First-principles data

Task: estimate the r2SCAN+rVV10 result for AuSbSe3 (No. 12).
Answer: ΔE_f -0.12 eV per atom